DFT results

| Formula | Space group | System | Functional | Remark | Result |
|---|---|---|---|---|---|
| Ag32TaSc31 | Im-3m | - | GGA-PBEsol | the magnetic order is undecided | largest atomic moment 1.01 μB; magnetisation 0.00 T; size of the spin polarisation at Fermi level 0.00 %; lead of parallel spins over the best other order -2 meV per magnetic atom |
| (001) Sc2GeSe surface | I41/amd | - | r2SCAN+rVV10 | - | work function 4.17 eV |
| Bi6O8S | C2/m | - | HSE | - | computed band gap 1.01 eV |
| Zn8HgMg7Si16As32 | I-4 | gap: own, wavelength: 589, thickness: 500 | r²SCAN | - | computed height of the onset of absorption above the band gap 0.27 eV; computed Kane energy of the transition across the least direct gap 0.00 eV; refractive index at 589 nm 3.58; birefringence at 589 nm 0.088 |